Calculated properties

HSE06-D3(BJ)//r2SCAN+rVV10 with a CCSD(T) cluster correction run on α-cristobalite SiO2(101) with a single-silanol density of 4.9 nm⁻², reaction O-SnCl3* + H2O → O-SnCl2(OH)* + HCl (co-reactant's ligand exchange; following O-H* + SnCl4 → O-SnCl3* + HCl; the grafted Sn is bonded to one O of the surface), 1.63 nm² cell (remark: r2SCAN+rVV10 missed its lab check on barriers) finished: forward barrier from the adsorbed state = 1.05 eV, transition state energy ETS referenced to the non-interacting reactants = 0.05 eV, reverse activation barrier Ea,r with respect to the adsorbed products = 0.15 eV, overall activation energy (maximum energy increase from any state to any later state, including desorption) = 1.31 eV
r²SCAN run on a-InGaO (In:Ga = 1:5), O atom (bonded to 3 Ga; 3.53 Å from the defect) at interstitial H (charge -1; as H on metal; nearest metals Ga at 1.5 Å, Ga at 2.3 Å, Ga at 2.9 Å, Ga at 3.3 Å and In at 3.4 Å) (remark: not checked against measurements; a learned potential made the glass; usually not the lowest form at this charge; without the cell's charged background, about 0.2 eV higher per unit of positive charge; with the core hole its sign may differ) finished: O 1s binding energy shift in the initial-state approximation, relative to the O mean in the pristine film = 0.57 eV, O 1s binding energy shift without final-state effects, relative to the same atom in the absence of the defect = 0.01 eV
HSE06 on r2SCAN geometries run on an extra Ag atom in amorphous La2O3, mean over cells' lowest sites (remark: not checked against measurements; a learned potential made the glass) finished: (-/+) defect level above the top of the valence band = 2.90 eV
r²SCAN run on hafnium impurity at the (11-21)[1-100] symmetric tilt boundary in hexagonal close-packed ruthenium, most stable site, one solute atom per 0.84 nm² finished: smallest Hf-Ru spacing around the Hf solute = 2.61 Å, Bader charge of solute Hf = 1.61 e, local magnetic moment of the Hf solute from Hirshfeld analysis = 0.00 μ_B, hafnium solute atomic volume from Voronoi analysis = 14.7 Å3
DD-PBE0 on HSE06 geometries run on A-type lanthanum(III) oxide, oxygen–germanium defect pair (O_{i}–Ge_{La}), charge +2, spin 1/2, about C1 symmetry, nucleus: O with 4 La at 2.35 to 2.41 Å and 1 O at 2.57 Å, 2.57 Å from the atom with the most spin finished: isotropic part of the ¹⁷O hyperfine tensor = -7.24 MHz, anisotropic part b of the ¹⁷O hyperfine interaction (A∥ = a_iso + 2b) = -7.27 MHz, Voronoi spin population of the atom = 0.041 electrons
DD-RSH-CAM run on m-zirconium oxide, rhodium-on-zirconium substitution (Rh_{Zr}) (remark: this charge state isn't settled) finished: r_min(Rh–O), charge state q = -5 = 1.94 Å, off-center distance of the Rh dopant, charge state -5 = 1.37 Å
PBEsol run on calcium and tin co-doped GaN, rocksalt phase, at 25% and 25% of the cation sites, respectively, stress-free, one quasi-random Ga24Ca12Sn12N48 cell (remark: not checked against measurements) finished: unit-cell parameter a = 4.537 Å
r²SCAN run on normal spinel magnesium aluminium oxide, bismuth-on-magnesium substitution (Bi_{Mg}) finished: Bader charge of the Bi atom in charge state +3 = 2.48 e, Bader charge of the Bi atom in charge state +2 = 2.18 e, Bader charge of the Bi atom in charge state +1 = 1.97 e, Bader charge of the Bi atom in charge state 0 = 1.37 e, Bader charge of the Bi atom in charge state -1 = 0.75 e